DFT results

Compound  Symmetry  Case  Theory  Remark  ¹⁷O A_iso [MHz]  ¹⁷O dipolar hyperfine coupling T (A∥ = a_iso + 2T) [MHz]
monoclinic HfO2  P21/c  Ti on Hf's site next to Zr on Hf's site, charge -1, spin 1/2, about C1 symmetry, nucleus: O with 2 Hf at 2.03 to 2.04 Å and 1 Ti at 2.06 Å, 2.06 Å from the atom with the most spin  r²SCAN on HSE06 geometries  in a test radical the isotropic part was over 25% off the all-electron value  2.90  -1.16